Calculated properties

r2SCAN meta-GGA run on Ga-Zn-O in the amorphous phase (Ga:Zn at. ratio 5:1), O atom (bonded to 4 Ga; to 3 Ga without the defect; 2.53 Å from the defect) at an O vacancy holding two H (charge 0; as two H on metals; the missing O was bonded to 3 Ga; nearest metals Ga at 1.8 Å, Ga at 2.1 Å, Ga at 2.2 Å, Ga at 3.1 Å and Zn at 3.4 Å) (remark: not checked against measurements; a learned potential made the glass; with the core hole its sign may differ) finished: initial-state ΔBE(O 1s) vs. the O mean in the defect-free film = -0.14 eV, O 1s binding energy shift in the initial-state approximation, relative to the same atom without the defect = -0.07 eV
rev-vdW-DF2 run on reaction SiH3CH3* → CH3* + SiH3* on the Co/Si termination of CoSi(100) precovered by CO at 3.4 per nm², 1.17 nm² cell (remark: this method missed its lab check on clean surfaces' barriers; the clean surface was searched harder than the layer; the clean surface's value is doubtful) finished: transition-state destabilisation relative to the clean surface, both energies referenced to the gas (positive = less stable) = -0.01 eV
RPBE//rev-vdW-DF2 run on CO2/NiAl(100) (Al-terminated) (remark: the same calculation in rev-vdW-DF2 missed its lab check) finished: energy of adsorption (negative = exothermic) = -1.32 eV, formation energy relative to H2O(g), CH4(g) and H2(g) = 0.70 eV
GGA-PBEsol run on bare Ir(111), band of the Mo-O stretch of O bonded to Ir and Mo (one mode per cell) at the reacting site after the step MoO2Cl2 → MoOCl2* + O*, 1.0 nm² cell (remark: the product may have lower forms) finished: average interatomic distance in the bonds that stretch = 1.748 angstrom
ωB97M-V//ωB97X-D3(BJ) run on gaseous NbF5(PMe3), name: pentafluoro(trimethylphosphine)niobium finished: P 3p AO contribution to the ionized MO (vertical ionization) = 49 %, F 2p AO contribution to the ionized MO (vertical ionization) = 12 %, C 2p AO contribution to the ionized MO (vertical ionization) = 11 %, H 1s AO contribution to the ionized MO (vertical ionization) = 9 %, Nb 4d AO contribution to the ionized MO (vertical ionization) = 7 %, P 3s AO contribution to the ionized MO (vertical ionization) = 6 %
rev-vdW-DF2 run on (101)-oriented alpha-cristobalite SiO2 with 4.9 Q3 Si-OH surface sites per nm², band of the bend of OH bonded to Si (mixed with the Si-O stretch of OH bonded to Si; motion of the slab's own bonds; the higher in wavenumber of 2 such; one mode per cell) at the reacting site before the step O-HfCl3* + glycol → O-HfCl2(OCH2CH2OH)* + HCl (earlier: HfCl4 binds at O-H and loses Cl as HCl), 1.6 nm² cell (remark: such values missed their lab check in r2SCAN+rVV10) finished: ν̃_harm = 958 cm-1
DD-r²SCAN run on hafnium oxide [Pca21], complex of an Y substitutional on Hf and the H interstitial (Y_{Hf}–H_{i}), in its lowest form at each charge (remark: not checked against measurements) finished: lowest eigenvalue of the elastic dipole tensor in charge state 0 (positive for lattice expansion) = 8.8 eV, intermediate eigenvalue of the elastic dipole tensor in charge state 0 (positive for lattice expansion) = 12.1 eV, P1 in the 0 charge state (elastic dipole principal values ordered P1 ≥ P2 ≥ P3, positive for dilatation of the crystal) = 13.9 eV
transition-state theory on RPBE with PBEsol's prefactor run on single Mg atom adsorbed at the B step edge (triangular microfacet) of Hf(0001) (remark: the same calculation in r2SCAN+rVV10 missed its lab check on barriers) finished: adatom jump rate per path on the terrace at 25 °C = 2.5e+10 s⁻¹, adatom jump rate per path on the terrace at 100 °C = 6.7e+10 s⁻¹
r²SCAN+rVV10 run on perovskite-phase SrTiO3 with Ba occupying 2 of the Sr sites and Zr occupying 2 of the Ti sites in 8 formula units, one quasi-random cell, stress-free, space group Cc (remark: not checked against measurements) finished: VBM O fraction = 0.98, Ti contribution to the conduction band minimum = 0.88, O contribution to the conduction band minimum = 0.09
ωB97M-V/SMD//B3LYP-D4 run on the aqueous cleavage of the Hf-N bond of Hf(OH)3-NH2 (a cluster model of the oxidised surface of a nitride of Hf) by HF with H3O⁺, 3 further explicit waters, etchant at 1 mol/L, its parts already together, a path on which the metal first binds the new group (remark: this method missed its lab check; includes the metal's uptake of water; the metal may hold too few waters) finished: Gibbs free energy of association of the separated reactants into the reactant complex at 25 °C = -171.3 kJ mol⁻¹, relative Gibbs energy of TS1 (Hf-F formation, 25 °C, separated reactants taken as zero) = -132.3 kJ mol⁻¹, relative Gibbs energy ΔG of the intermediate (bond uncleaved, incoming non-water group bound to the metal, 25 °C, separated reactants as zero) = -204.6 kJ mol⁻¹, free energy of the second transition state (Hf–N bond breaking) relative to the isolated reactants at 25 °C = -164.4 kJ mol⁻¹, ΔG of the product complex vs. separated reactants (25 °C) = -215.9 kJ mol⁻¹
r2SCAN meta-GGA run on In-Ga-Zn oxide (amorphous, 5:1:3 metal atomic ratio), O atom (bonded to 3 In and 1 Zn; 2.55 Å from the defect) at an O vacancy (charge 0; the missing O was bonded to 3 In and 1 Zn; nearest metals Zn at 1.7 Å, In at 2.0 Å, In at 2.2 Å, In at 2.8 Å and Zn at 3.0 Å) (remark: such values missed their lab check; a learned potential made the glass; it may ionize in a larger cell) finished: ¹⁷O NMR quadrupolar coupling parameter C_Q = 3.59 MHz, electric field gradient asymmetry parameter = 0.55
DD-PBE0 run on interstitial H in amorphous Ga-Sn-Zn-O with an Ga:Sn:Zn atomic ratio of 1:2:4, mean over sites (remark: a learned potential made the glass; not checked against measurements) finished: total energy of the O–H configuration with two electrons trapped nearby minus that of the hydride, both at charge -1 = -1.09 eV
TASK on r²SCAN+rVV10 geometries run on a shorted capacitor of tetragonal (P42/nmc) HfO2 (100) between O-ended RuO2(100) electrodes, 8 cation planes thick, clamped to the polar phase's lattice, pseudocubic indices, fourfold axis in the plane along the polar phase's long axis, rutile RuO2 strained to fit the film, abrupt single-domain model (remark: not checked against measurements; the film's middle turned polar; an electrode reconstructed) finished: magnitude of the out-of-plane electric field in the film = 0.4 MV/cm
r²SCAN ΔSCF on r²SCAN+rVV10 geometries run on pristine W(110), S atom (bonded to 2 H, and to 2 W of the surface) of intact adsorbed H2S, coverage 0.88 per nm² (remark: not checked against measurements; at best metastable, as a reacted form is lower) finished: shift in S 2p3/2 core ionisation energy (binding energy plus adsorbate-free surface work function) relative to sulfur attached to 2 H in H2S gas = -0.97 eV, sulfur 2p3/2 chemical shift (initial-state part, relative to sulfur bonded to 2 H in H2S vapour, after adding the work function of the surface without adsorbates) = 2.87 eV, final-state (FS) term of the S 2p3/2 CLS (ref. S bound to 2 H in H2S gas, adsorbate-free surface WF added) = -3.84 eV
r2SCAN meta-GGA run on 3C-silicon carbide [F-43m], complex of an O substitutional on C and a Si vacancy (O_{C}–V_{Si}), in its lowest form at each charge (remark: the spin is unsure; not checked against measurements) finished: donor level (+1/0) above Ev = 0.74 eV, d(ET − EV)/dp, +1/0 level = -8 meV/GPa, pressure derivative of the (+1/0) level depth below the conduction-band minimum = 5 meV/GPa
r²SCAN+rVV10//rev-vdW-DF2 run on the reaction Ru(acac)3* → Ru(CH3C(O)CHC(CH2)O)(acac)2* + H* on Ru(10-15) precovered with 10.6 B per nm², 1.69 nm² cell, acac: acetylacetonate (remark: the same calculation in rev-vdW-DF2 missed its lab check on clean surfaces' barriers; the surface itself rearranges; the search may have missed a lower arrangement of the layer) finished: TS energy vs. gas-phase reactant = -3.20 eV
PBEsol with a finer k-mesh on r²SCAN+rVV10 geometries run on short-circuited Mo(110)/Hf0.5Zr0.5O2(001)/Mo(110) capacitor with a polar Pca2_1 film, 8 cation planes thick, ordered alloy, bcc Mo strained to fit the film, abrupt single-domain model, polarization counted from cubic fluorite, with Ta in place of the metal of the electrode's first plane at its top interface (remark: not checked against measurements) finished: energy difference between polarization states (up minus down) = 0.31 J/m^2
HSE06 hybrid DFT run on rutile SnO2 [P42/mnm], Ta on Sn's site next to a vacancy of Sn, charge -2, spin 1/2, about C1 symmetry, nucleus: Sn with 6 O at 2.06 to 2.08 Å, 3.57 Å from the atom with the most spin (remark: the isotropic part lacks core polarization) finished: isotropic component of the tin-119 hyperfine tensor = 22.7 MHz, axial component b of the tin-119 hyperfine tensor (A∥ = A_iso + 2b) = -0.83 MHz
r2SCAN meta-GGA run on interstitial H in amorphous In-W-Zn-O with an In:W:Zn atomic ratio of 3:1:2, 155-atom sample no. 4 (remark: a learned potential made the glass; not checked against measurements; the RPA puts such levels lower in energy) finished: conduction band minimum minus the (+1/-1) transition level from the lowest formation energy over sites in each charge state (only the hydride included for -1) = -0.71 eV, defect level +1/-1 below EC (positive = below the CBM), with each charge state at its minimum-energy site = -0.49 eV
optB86b-vdW on r²SCAN geometries run on dimolybdenum carbide [Pbcn], Au interstitial (Au_{i}) (remark: not checked against measurements) finished: heat of solution of Au from bulk gold = 6.67 eV
binary-encounter-Bethe (BEB) theory on G0W0 levels//ωB97X-D3(BJ) run on gaseous RuO2Br2, name: dibromodioxoruthenium (remark: not checked against measurements) finished: total electron-impact ionization cross section Q_ion(100 eV) = 15.3 Å², total electron-impact ionization cross section Q_ion(200 eV) = 12.3 Å², total electron-impact ionization cross section Q_ion(500 eV) = 7.32 Å², total electron-impact ionization cross section Q_ion(1000 eV) = 4.47 Å²
optB86b-vdW run on a parallel bilayer of BN sliding from Ab Bc to Ab Ca stacking, at -2% biaxial strain, sites lettered from the bottom, anions in capitals (remark: not checked against measurements; this method probably binds layers somewhat too strongly) finished: interlayer cohesive energy = 24.61 meV/Å^2, energy barrier for interlayer sliding = 4.03 meV per unit cell, sliding energy barrier per unit area = 0.769 meV/Å^2
r²SCAN+rVV10 run on pristine Ta(110), C atom (in C3H9Si; bonded to 3 H and Si, and to Ta of the surface; one of 2 alike) of the adsorbed product of the step SiHMe3 → SiMe3* + H*, coverage 0.81 per nm² (remark: the product may have lower forms) finished: min. C-H bond distance = 1.09 angstrom, maximum bond distance r_max(C–H) = 1.12 angstrom, bond length d(C-Si) = 1.93 angstrom, C–Ta bond length to the surface = 2.66 angstrom, height h above the top non-H atom of the adsorbate-free slab = 2.8 angstrom
r²SCAN ΔSCF on r²SCAN+rVV10 geometries run on Cl/Si0.5Ge0.5(100)-(2×1) with two Cl per dimer, one on each atom, O atom (bonded to 2 Si of the surface) of adsorbed atomic O, coverage 0.82 per nm² (remark: one random arrangement of the alloy; a bond of the surface opens) finished: binding energy Eb of the oxygen 1s level with respect to the vacuum level of the surface without adsorbates (calibrated to one measured line) = 537.17 eV
HSE06 hybrid DFT run on ordered Hf0.5Zr0.5O2 [Pc], complex of a Ti substitutional on Hf and the H interstitial (Ti_{Hf}–H_{i}), polar orthorhombic phase, Hf and Zr in alternate (001) planes, charge -2, spin 1/2, about C1 symmetry, nucleus: Hf with 1 H at 1.98 Å and 7 O at 2.06 to 2.49 Å, 3.61 Å from the atom with the most spin (remark: hardly checked against measurements for such a metal; the isotropic part lacks core polarization) finished: ¹⁷⁷Hf Fermi contact hyperfine interaction = 0.34 MHz, dipolar ¹⁷⁷Hf hyperfine coupling constant T (A∥ = a_iso + 2T) = 0.09 MHz
LAK on r²SCAN geometries run on In-Ga-O in the amorphous phase (In:Ga at. ratio 3:1), In atom (bonded to 5 O; 3.67 Å from the defect) at interstitial H (charge -1; as H on metal; nearest metals In at 1.9 Å, In at 2.0 Å, Ga at 2.7 Å, In at 3.2 Å and In at 3.2 Å) (remark: such values missed their lab check, which had only other elements; a learned potential made the glass; usually not the lowest form at this charge; includes a lasting rearrangement of the glass; the sign means little, as η is near 1) finished: ¹¹⁵In quadrupolar coupling constant C_Q = -277 MHz
binary-encounter-Bethe (BEB) theory on Hartree-Fock orbitals with an ωB97M-V threshold run on gaseous Ni(CO)3, name: tricarbonylnickel (remark: not checked against measurements; its ionization threshold is unsure) finished: total electron-impact ionization cross section Q_ion(10 eV) = 0.0980 Å², total electron-impact ionization cross section Q_ion(12 eV) = 0.365 Å², total electron-impact ionization cross section Q_ion(15 eV) = 0.864 Å²
r2SCAN meta-GGA run on In-Ga-O in the amorphous phase (In:Ga at. ratio 1:1), Ga atom (with a share of the trapped electrons; neighbours O at 1.83, 1.85 and 1.94 Å; nearest metal In at 2.57 Å; 1.59 Å from the defect) at an O vacancy (charge 0; the missing O was bonded to 1 In and 2 Ga; nearest metals In at 1.3 Å, Ga at 1.6 Å, In at 3.5 Å, Ga at 3.5 Å and Ga at 3.5 Å) (remark: a learned potential made the glass; includes a lasting rearrangement of the glass) finished: defect-induced increase in the s-electron population of the atom's sphere = 0.07
harmonic transition-state theory on r²SCAN+rVV10//rev-vdW-DF2 run on reaction CH4* → CH3* + H* on Rh(211) precovered with 7.5 CH3 per nm², 1.07 nm² cell (remark: the same calculation in rev-vdW-DF2 missed its lab check on clean surfaces' barriers; the slab's lower magnetic state isn't used) finished: log10 of the forward rate coefficient in s⁻¹ at 200 °C = -2.2, log10 of the forward rate coefficient in s⁻¹ at 300 °C = -0.2, log10 of the forward rate coefficient in s⁻¹ at 400 °C = 1.3, 300 °C reverse rate constant per site at unit coverages, log10(k/s⁻¹) = 9.1, log10 of the reactive sticking coefficient at 300 °C, neglecting site blocking by the layer = -11.6
LAK on r²SCAN geometries run on In-Ga-Zn oxide (amorphous, 1:4:1 metal atomic ratio), O atom (bonded to 3 Ga; 2.89 Å from the defect) at an O vacancy holding two H (charge +2; as one H on metal and a hydroxyl; the missing O was bonded to 2 Ga and 1 Zn; nearest metals Ga at 1.8 Å, Ga at 1.9 Å, Zn at 2.6 Å, Ga at 2.9 Å and Ga at 3.7 Å) (remark: such values missed their lab check; a learned potential made the glass) finished: ¹⁷O NMR quadrupolar coupling parameter C_Q = 5.84 MHz
RPBE//r²SCAN+rVV10 run on GaF3(01-12) surface at its five-coordinated site, reaction Ga* + 3 F* + 2 HBr(g) → Ga vacancy + GaFBr2(g) + 2 HF(g) at a top Ga atom (originally bonded to 5 F), 2.01 nm² cell (remark: r2SCAN+rVV10 missed its lab check on which materials etch) finished: overall ΔE per removed atom = 1.23 eV
HSE06 hybrid DFT run on zinc-blende ZnS, Pt interstitial (Pt_{i}), in the lowest form on its migration path (remark: not checked against measurements) finished: lowest eigenvalue of the elastic dipole tensor in charge state 0 (positive for lattice expansion) = 8.9 eV, intermediate eigenvalue of the elastic dipole tensor in charge state 0 (positive for lattice expansion) = 9.1 eV, P1 in the 0 charge state (elastic dipole principal values ordered P1 ≥ P2 ≥ P3, positive for dilatation of the crystal) = 14.4 eV